- Mn1 O5 Se2 (space group C2/c, #15), (001) facet, 7.6 Å thick: hybrid DFT (HSE06) total magnetic moment per atom 0.62 μ_B/atom
- K2 Nb1 O4 Rb1 (space group I-42m, #121): hybrid DFT (HSE06) electron effective mass 0.59 m₀
- Ca2 Cr1 Nb1 O6 (space group P2_1/c, #14), neutral Nb_Ca defect, simulation box of 40 atoms: hybrid DFT (HSE06) (remark: not the ground state) mean radial shift ⟨Δr⟩ of the defect's first neighbours (negative if inward) -0.099 Å, largest displacement of a host atom 0.281 Å
- Ba1 Ca1 O6 Ti2 (space group P4mm, #99): DFT (r2SCAN) (remark: doubtful) hole effective mass (harmonic mean over directions) 1.404 m₀
- H3 Li1 O2 (space group C2/m, #12): PBEsol+D3 electron effective mass 0.55 m₀
- MgHgSe2 (space group I-42d), (110) surface, 8.5 Å film: DFT-PBEsol theoretical lowest direct band-gap energy E_dir 1.500 eV
- Rb2Hg2SnI4 (space group I4/mmm), (101) surface, 12.5 Å film: rMS-RPBEl valence band maximum below the vacuum level 4.42 eV
- Al6 As5 Ga4 P2 Sb3 (space group C2, #5): DFT-PBEsol (remark: doubtful: it relaxed to a cell whose proportions differ from the given one's by over 8%) hole effective mass (harmonic mean over directions) 0.179 m₀, E_mix (ref. Ga2Al3PAs4 and Ga2Al3PSb4, both Imm2) 15.23 meV/atom